Computed values

Formula, Space group, Functional, Result
rhombohedral CuZr2N, R3m, PET-OMat-S (machine-learned potential), modulus of rigidity (Hill average) 47.47 GPa; Hill-averaged Young's modulus 127.0 GPa; single-crystal elastic constant C11 216.8 GPa; single-crystal elastic constant C12 96.14 GPa; single-crystal elastic constant C13 97.36 GPa; single-crystal elastic constant C33 170.8 GPa
monoclinic Y6C2NO3, C2/m, SevenNet-0 (machine-learned potential), modulus of rigidity (Hill average) 59.93 GPa; Hill-averaged Young's modulus 157.2 GPa; ω_max(Γ) of the simulation cell 475.1 1/cm; ΔH_mix relative to Y2NO (R-3m) and Y2CO (R-3m) -33.19 meV/atom; Poisson's ratio (Hill) 0.312; longitudinal wave speed cL in a polycrystal 6.220 km/s
monoclinic Cs2Li2Cd2TeSe3, C2, PET-OMat-S (machine-learned potential), modulus of rigidity (Hill average) 10.45 GPa; Hill-averaged Young's modulus 26.59 GPa; ω_max(Γ) of the simulation cell 304.3 1/cm; ΔH_mix relative to CsLiCdTe2 (I-4m2) and CsLiCdSe2 (I-4m2) 5.718 meV/atom; Poisson's ratio (Hill) 0.273; longitudinal wave speed cL in a polycrystal 2.686 km/s
TaPd2P2, P-3m1, PET-OMat-S (machine-learned potential), modulus of rigidity (Hill average) 52.42 GPa; Hill-averaged Young's modulus 142.4 GPa; single-crystal elastic constant C11 240.5 GPa; single-crystal elastic constant C12 143.0 GPa; single-crystal elastic constant C13 136.9 GPa; single-crystal elastic constant C33 199.7 GPa